DFT results

[HSE06 hybrid DFT] VTa3Nb2C6 (space group P3m1): calculated band-gap energy = 0.00 eV
[DD-PBE0+SOC] rhombohedral AlGa₄BN₆ (space group R3, no. 146): calculated band-gap energy = 4.35 eV
[r2SCAN+D3(BJ)-ATM] In4O4I3Br (space group Cm): calculated band-gap energy = 1.41 eV
[HSE06 hybrid DFT] orthorhombic CdPb₃SSe₃ (space group Imm2, no. 44), under biaxial strain of +1% in the (001) plane: calculated band-gap energy = 1.41 eV